Co$_3$H in P6$_3$/mmc, hexagonal, double counting: fixed, kelvin: 600 by PBEsol+DMFT at 600 K with a fixed double counting → magnetic-ion contribution to the states at the poorer edge of the DMFT gap (0 if there is no gap or a wide band sets it) 0.00 %
CaY6Co7C7 in P42/mmc, double counting: fixed, bands: r2scan, kelvin: 600 by r2SCAN+DMFT at 600 K with a fixed double counting → magnetic-ion contribution to the states at the poorer edge of the DMFT gap (0 if there is no gap or a wide band sets it) 0.00 %